transition-state theory on RPBE with PBEsol's prefactor predicts that a Nb adatom on Mo(100) (remark: the same calculation in r2SCAN+rVV10 missed its lab check on barriers; the prefactor is assumed, and may be tenfold off) has a rate per path of the adatom exchange mechanism with a surface-layer atom at 25 °C of 2.5e-14 s⁻¹, a rate per path of the adatom exchange mechanism with a surface-layer atom at 100 °C of 4.5e-09 s⁻¹, a rate per path of the adatom exchange mechanism with a surface-layer atom at 250 °C of 0.0043 s⁻¹ and a rate per path of the adatom exchange mechanism with a surface-layer atom at 400 °C of 9.0 s⁻¹.